Simulation summary

PaNp2O6 in Immm, no. 71 was studied in r²SCAN+U, where its average Bader charge of Pa equals 2.96 e, its average Bader charge of Np equals 2.41 e and its average Bader charge of O equals -1.30 e.
Within r²SCAN, CaYMgAl in P4mm, no. 99 is found to have an imaginary dielectric function ε2 (interband only) at 3 eV of 11 and an imaginary dielectric function ε2 (interband only) at 5 eV of 3.7.
Tb(SO4)(OH) in P2_1/c, no. 14 was studied in r²SCAN (remark: 4f levels left out), where its theoretical bandgap equals 6.33 eV.
Within r²SCAN+rVV10, tin-119 Mössbauer spectra of In4SnSe4 in Pa-3, no. 205 is found to have a Sn Mössbauer isomer shift with respect to CaSnO3 or SnO2 of 1.91 mm/s, a QS(Sn) of 0.00 mm/s, a zz component of the Sn electric-field-gradient tensor in its principal axis system of -0.021 ×10²¹ V/m² and an asymmetry parameter η of the Sn EFG tensor of 0.00.
LaCu2 in I4_1/amd, no. 141 was studied in r²SCAN, where its reflectance (λ = 450 nm) equals 44 %, its reflectance (λ = 550 nm) equals 62 %, its reflectance (λ = 633 nm) equals 71 % and its reflectance (λ = 650 nm) equals 71 %.
Within r²SCAN, Pd6Te in R-3m, no. 166 is found to have a theoretical bandgap of 0.00 eV.
Within r²SCAN, Sc2ZrAu2 in P4/mbm, no. 127 is found to have a density of states at the Fermi level of 0.83 per eV per atom.
Within r²SCAN+rVV10, KTl2NbS4 in Pmn2_1, no. 31 is found to have a 3p-projected electron count per K site in the occupied bands of 6.0, an occupied K 3p band center relative to the valence band maximum of -13.05 eV, a 6s-projected electron count per Tl site in the occupied bands of 1.8, an occupied Tl 6s band center relative to the valence band maximum of -4.08 eV, a 6p-projected electron count per Tl site in the occupied bands of 1.0 and a 4d-projected electron count per Nb site in the occupied bands of 3.8.
Within r²SCAN, MnAu8Ga2 in C2/m, no. 12 is found to have a Fermi-level density of states g(EF) in the presence of SOC of 0.26 per eV per atom.
Within r²SCAN, K4LiPu3O8 in R-3m, no. 166 is found to have a Fermi-level density of states g(EF) in the presence of SOC of 0.50 per eV per atom.
C10H16Cl4N6Pd in P-1 was studied in r²SCAN+rVV10, where its hole mass mh at 21 degrees from [1−10] equals 3.1 m0 and its hole mass mh at 13 degrees from [110] equals 4.3 m0.
YNiAs2 in P4/nmm was studied in r²SCAN, where its imaginary dielectric function ε2 (interband only) at 0.5 eV equals 123, its imaginary dielectric function ε2 (interband only) at 0.75 eV equals 62, its imaginary dielectric function ε2 (interband only) at 1 eV equals 34, its imaginary dielectric function ε2 (interband only) at 1.25 eV equals 19, its imaginary dielectric function ε2 (interband only) at 1.5 eV equals 11 and its imaginary dielectric function ε2 (interband only) at 2 eV equals 11.
KSrCrO4 in Pnma was studied in r²SCAN+U, where its conduction-band effective mass equals 4.90 m0.
Bi5CoFe4O15 in P1, no. 1 was studied in r²SCAN+U, where its G equals 30.5 GPa, its modulus of elasticity in tension equals 80.9 GPa, its Poisson ratio (ν) equals 0.33, its theoretical density equals 7.71 g/cm³, its K equals 70.3 GPa and its A^U equals 11.
Within r²SCAN, DyNi3Al9 in R32, no. 155 is found to have an ωp of 3.37 eV, a r.m.s. Fermi speed of 6.50 ×10⁵ m/s, a ρ0λ product of 28.9 ×10⁻¹⁶ Ω m², a minimum plasma energy ħω_p of 3.16 eV, a Drude plasma energy (maximum over directions) of 3.47 eV and a ρλ product along the best axis of 27.3 ×10⁻¹⁶ Ω m².
Hf5Ga3S in P6_3/mcm, no. 193 was studied in r²SCAN, where its average Bader charge of Hf equals 1.26 e, its average Bader charge of Ga equals -1.59 e and its average Bader charge of S equals -1.53 e.